* CH₂CCH₂(ads) → CH₂CCH(ads) + H(ads) on the Mo(321) surface: rev-vdW-DF2 (remark: not checked against measurements) energy change of the surface reaction, each species adsorbed on its own -0.77 eV